With LAK on r²SCAN geometries, we obtain for an O atom (bonded to 1 In, 1 Ga and 1 Zn; 3.35 Å from the defect) at an O vacancy holding one H (charge +1; as H on metal; the missing O was bonded to 1 In, 2 Ga and 1 Zn; nearest metals Ga at 1.9 Å, Zn at 2.1 Å, In at 2.3 Å, Ga at 2.5 Å and Ga at 2.9 Å) in amorphous form of InGaZnO4 (remark: such values missed their lab check; a learned potential made the glass) a ¹⁷O quadrupolar coupling constant C_Q of 5.16 MHz.
Calculations on the reaction CH3C(CH2)CHC(CH3)CH2O* → dmpd* + O* on Ru(0001) (dmpd: 2,4-dimethylpentadienyl) with rev-vdW-DF2 (remark: not checked against measurements) yield a ΔE_r (each adsorbed species calculated separately) of -1.14 eV.